Simulation summary

- Al3InP2Sb2 (Cm, monoclinic), +1% biaxial strain in the (001) plane: RS-DDH computed minimum direct band gap 1.640 eV
- F6LiRu (P312, trigonal), +3% biaxial strain in the (11-20) plane: vdW-DF-C09 average volume per atom 12.2 Å³ per atom
- BiInSb2Te6 (Imm2): HSE06 average volume per atom 31.9 Å³ per atom
- O2Pb (Pnma, orthorhombic): optB88-vdW computed energy band gap 0.00 eV [experiment: O2Pb (β, P42/mnm): optical gap 1.7 eV]
- CdS3TeZn3 (Cm, monoclinic), +1.5% uniaxial strain along [100]: PBEsol strain energy per atom 1.074 meV atom⁻¹, σ (uniaxial, tension positive) 1.025 GPa
- N4ScZr3 (Cmmm, orthorhombic): LDA mean density of states in a window of roughly ±0.2 eV centred on EF 0.290 states/eV per atom
- BrCa2P (R-3m, rhombohedral): LDA average volume per atom 24.9 Å³ per atom
- LaScSe2 (R3m, rhombohedral), on the lattice of YScSe2: HSE06 mean density of states in a window of roughly ±0.2 eV centred on EF 0.232 states/eV per atom, mean carrier speed at the Fermi energy 3.799 10⁵ m/s
- PtAsTe (Pmn21): r2SCAN theoretical density 9.845 g/cc, average nearest-neighbor distance 2.591 angstrom, lattice parameter a 4.053 angstrom, b-axis lattice constant 5.231 angstrom, c-axis length 6.327 angstrom, mean bond length between the As site and its 4 nearest neighbours 2.595 angstrom
- Al3As3InSb (P3m1, trigonal), +1.5% biaxial strain in the (10-10) plane: PET-OMat-S (machine-learned potential) strain energy per atom 4.176 meV atom⁻¹, average in-plane normal stress (+ tensile, − compressive) 1.647 GPa
- NaBeAs (P-6m2): r2SCAN E_f -0.51 eV atom⁻¹
- BeHgS2 (Pmn2_1, orthorhombic): HSE06 computed energy band gap 2.02 eV
- InS3Sb (R3c, rhombohedral): PBEsol E_f -0.40 eV atom⁻¹
- Al2Se4Te (I4/m, tetragonal), -1% uniaxial strain along [110]: r2SCAN c-axis length 6.380 angstrom, theoretical density 4.418 g/cc, average nearest-neighbor distance 2.474 angstrom, shortest Te–X distance (X in the first shell) 2.838 angstrom, longest Te bond length in the first coordination shell 2.840 angstrom, average strain perpendicular to the loading direction 0.099 %
- Ca5NbO6 (C2/m, monoclinic), +1.2% uniaxial strain along [100]: PBEsol average volume per atom 12.8 Å³ per atom
- Br4Hf (P2/c, monoclinic): LDA highest phonon frequency at q = 0 for the cell used in the calculation 261.1 1/cm
- GaInSSe (R3m), on the lattice of ScInSSe: WC mean density of states in a window of roughly ±0.2 eV centred on EF 0.131 states/eV per atom
- Al2Cu2SSeTe2 (C2, monoclinic): MACE-MPA-0+D3(BJ) (machine-learned potential) E_f -0.46 eV atom⁻¹
- LiLuS2 (R-3m): vdW-DF2 bulk modulus 49 GPa
- Ca2OSnSr (P4/mmm, tetragonal): MACE-MPA-0 (machine-learned potential) highest phonon frequency at q = 0 for the cell used in the calculation 336.5 1/cm
- InO4ScSr (Cmc2_1, orthorhombic): r2SCAN computed energy band gap 3.86 eV
- Cu2MgSn2 (C2/m, monoclinic): r2SCAN average volume per atom 20.1 Å³ per atom
- HfW2VC4 (P4/mmm), on the lattice of HfTa2VC4: HSE06 mean density of states in a window of roughly ±0.2 eV centred on EF 0.355 states/eV per atom
- IrLiSe2 (P-3m1, trigonal): WC (remark: doubtful: it includes the strain energy of another functional's geometry) E_f -0.65 eV atom⁻¹